LDA predicts that a 4-layer stack of MoS2 in AbA CaC AcA CaC stacking (sites lettered from the bottom, anions in capitals) (remark: not checked against measurements) has a lattice constant (fixed at the lone layer's) of 3.120 Å, an electrostatic potential step (vacuum above minus below) of 83.5 mV and an out-of-plane 2D polarization (positive upward) of 0.739 pC/m.
r2SCAN ΔSCF predicts that Hf_{Si}-H_{i} in α-quartz SiO2 (charge -1, atom: O with 1 Si at 1.63 Å and 1 Hf at 1.99 Å, 2.0 Å from the defect) (remark: such values missed their lab check) has a core-level O 1s binding-energy shift (relative to the perfect crystal) of -3.10 eV, an initial-state part of the O 1s shift (relative to the perfect crystal) of -2.29 eV and a final-state (screening) part of the O 1s shift (relative to the perfect crystal) of -0.81 eV.
PBEsol ΔSCF on r2SCAN+rVV10 geometries gives a C atom (in C12H11Mo; bonded to 2 C and Mo, and to 2 Mo of the surface) of reacted Mo(C6H6)2 (split into C12H11Mo (on Mo) and H (on Mo)) on bare Mo(110) (coverage 0.89 per nm²) (remark: not checked against measurements; other products may be lower) a core-level C 1s binding-energy shift (relative to C bonded to H, 2 C and Mo in gaseous Mo(C6H6)2, after adding the adsorbate-free surface's work function) of -0.96 eV.
CCSD(T)//ωB97X-D3(BJ) predicts that dissociative electron attachment to gas-phase BCl(NH2)2 yielding B(NH2)2⁻ + Cl (remark: not checked against measurements) has a thermochemical threshold energy at 0 K of 5.13 eV.
r2SCAN+rVV10 gives a single W atom on unsupported pristine monolayer hexagonal BN at 4% equibiaxial tensile strain (at its adsorption site) (remark: this method missed its lab check) a distance from the sheet's mid-plane of 2.53 Å.
rev-vdW-DF2 predicts that N(CH3)2 adsorbate on PtSi(011) with Si termination, indexed with axes b < a < c (remark: this method missed its lab check) has a formation energy (against CH4(g), NH3(g) and H2(g)) of 0.48 eV.
rev-vdW-DF2//r2SCAN+rVV10 gives the etch step (*Si)(*SiH)SiF2 + H2O(g) → (*Si)SiF2(OH) + *SiH2 (H2O breaking the Si-Si chain bond; once the site has reacted with 1 HF) on Si(110) terminated with one H per outermost Si atom (surface area of 1.25 nm² per cell) (remark: r2SCAN+rVV10 missed its lab check on barriers) an activation barrier (from the adsorbed state) of 1.23 eV, a transition-state energy (relative to the separated reactants) of 1.03 eV and a reverse barrier of 1.10 eV.
PBE0-D3(BJ)/SMD//B3LYP-D4 with 12 explicit outer waters gives the aqueous-phase conversion of [Ga(H2O)6]³⁺ to [Ga(C4H5NO4)(H2O)3]⁺ by uptake of C4H5NO4²⁻ and loss of 3 H2O (ligand, in any protonation state: L-aspartate) (remark: the same calculation in ωB97M-V/SMD missed its lab check; the method's mean absolute error on like measurements is 2.2 log units) a log10 of the binding constant at 25 °C of 17.1.